Computed values

Calculations on the K_Ru defect in ruthenium monosilicide (RuSi) (Pm3̄m) (rich limits from the elemental reference phases or the onset of spontaneous vacancy formation, neglecting secondary compound phases) with RPBE on r²SCAN geometries (remark: not checked against measurements; may not be converged with the cell's size) yield a dissolution energy of K from bulk K (Ru-rich) of 6.90 eV and a dissolution energy of K from bulk K (Si-rich) of 6.43 eV.